First-principles data

formula; space group; case; theory; remark; result; measured
Cu2GaBSe4; I-4; (100) surface, 13.3 Å film; DFT (LDA); -; "mean distance to the closest neighbouring atom 2.151 Å; height difference between the highest and lowest nuclei in the film 13.63 Å; shortest interatomic distance d_min 1.925 Å"; -
AlCu; P4/mmm; (110) facet, 11.8 Å film; DFT (PBEsol); -; surface energy per unit area 1.26 J/m²; -
HfTi2N3; I4/mmm; V_N (q = 0) (next to 1 Hf and 5 Ti), 30-atom cell, from the pure elements; DFT (PBEsol); -; defect formation energy 3.20 eV; -
B2AlAsSb2; P3m1; -; DFT (PBE); -; calculated minimum direct energy gap 1.240 eV; -
ordered Sn0.5Ge0.5O2; P2_1/c; (010) facet, 9.3 Å film; PW91; -; ionization potential 8.16 eV; -
ordered SiSe0.5S1.5; C2; -; DFT (PBEsol); -; "average distance d_avg from S to the 2 nearest atoms 2.148 Å; average distance d_avg from Se to the 2 nearest atoms 2.282 Å"; -
ordered In0.5Ga0.5S0.5Se0.5; P6_3mc; 2D slab, 2 layers; r2SCAN+D3(BJ); -; cleavage energy Ecl 0.28 J/m²; -
C15 HfZn2; -; In_Zn, 1 in 16; DFT (PBE); -; mean density of states in a window of roughly ±0.4 eV centred on EF 0.880 states/eV per atom; -
TiC; -; (001)-cut slab, about 9 Å thick; DFT (PBE); -; calculated energy gap 0.00 eV; -
Cd7HgSe6Te2; Amm2; As substituting for Se (site 4 of 4), 1 in 12; DFT (PBEsol); -; "unit-cell edge length a 4.378 Å; b 17.41 Å; cell parameter along the c axis 12.41 Å; average distance from the dopant site to its 4 nearest neighbors 2.569 Å; ΔV/V (per-atom volumes) -0.238 %"; -
MgSn2O3; P2_1/m; -; DFT (PBE); -; volume 18.8 Å3/atom; -
In3P2As; Imm2; -; MS2; doubtful: it includes the strain energy of another functional's geometry; E_form -0.21 eV atom⁻¹; -
FePt; -; (110)-cut slab, about 11 Å thick ({100} on the underlying cubic axes), with Mn for the outermost Fe; DFT (PBEsol); -; E_vac − EF 4.79 eV; -
ordered TiW0.5Mo0.5S4; Pmm2; -; DFT (LDA); doubtful: the average over energy may be far from the value at the Fermi level itself, and can even change the other way; mean density of states in a window of roughly ±0.4 eV centred on EF 0.546 states/eV per atom; -
chalcopyrite BeSiAs2; I-42d; (110) facet, 11.3 Å film; DFT (PBEsol); -; ionization potential 5.16 eV; -
Li3NbS4; P-43m; As substituting for S, 6.25% As; DFT (r2SCAN); -; "M_tot per cell 0.998 μB; largest atomic spin magnetic moment 0.329 μB"; -
NaH; Fm-3m; Li_i (q = 0), 32-atom cell, H-rich; DFT (PBEsol); doubtful; defect formation energy 1.97 eV; -
Ta2C; Fd-3m; (001) surface, 6.6 Å film; DFT (PBE); -; mean density of states in a window of roughly ±0.2 eV centred on EF 0.689 states/eV per atom; -
anatase HfO2; I41/amd; (110) surface, 5.7 Å film; DFT (LDA); -; calculated energy gap 3.68 eV; HfO2 (phase not stated): band gap = 6.0 eV (gate dielectric)
NiAs-type SnCu; -; (10-10) facet, 3.5 Å film; PBE+D3(BJ); -; E_vac − EF 4.22 eV; -
MgCu2-type ScNi2; -; -; DFT (PBE); -; mean density of states in a window of roughly ±0.4 eV centred on EF 0.831 states/eV per atom; -
Au2SO4; Fddd; 2D slab, 1 layer; r2SCAN+rVV10; -; ionization potential 5.99 eV; -
Chevrel-phase Mo6InSe8; R-3; S substituting for Se (3-fold site), 1 in 16; DFT (PBEsol); -; substitution energy E_sub -0.54 eV; -
Ag3O4; P2_1/c; (010) facet, 13.9 Å film; DFT (PBE); -; mean density of states in a window of roughly ±0.2 eV centred on EF 0.621 states/eV per atom; -
Ca3CdO4; P4/mmm; (110) facet, 7.1 Å film; DFT (PBEsol); -; calculated energy gap 1.91 eV; -
CuAl7; Pmmm; V_Al (q = 0) (site 1 of 4), 32-atom cell; DFT (PBEsol); doubtful; mean density of states in a window of roughly ±0.4 eV centred on EF 0.399 states/eV per atom; -
bronze-phase TiO2; -; (001) facet, 6.3 Å film; DFT (PBE); -; conduction band minimum below the vacuum level 4.36 eV; TiO2 (phase not stated): electron affinity = 4 eV
β-brass (CuZn); -; -; DFT (PBE); -; "mean density of states in a window of roughly ±0.4 eV centred on EF 0.251 states/eV per atom; direction-averaged Drude plasma frequency 9.607 eV; mean ρ0 × λ over crystal directions 7.233 10⁻¹⁶ Ω m²"; -
Tl2TiF6; P-3m1; (11-20) surface, 11.8 Å film; DFT (PBEsol); -; conduction band minimum below the vacuum level 3.92 eV; -
ordered Hf0.5Zr0.5O2; P2_1/m; -; DFT (PBEsol); -; shortest interatomic distance d_min 2.059 Å; -
GaAl4P2Sb3; Cm; Te substituting for P (site 1 of 2), 1 in 6; MS2; doubtful; "M_tot per cell 0.111 μB; largest atomic spin magnetic moment 0.005 μB"; -
TaWN2; Pmm2; Hf_W, under +1% of biaxial strain in the (010) plane ({11-20} on the underlying hexagonal axes), 25% Hf; DFT (LDA); -; mean density of states in a window of roughly ±0.4 eV centred on EF 0.267 states/eV per atom; -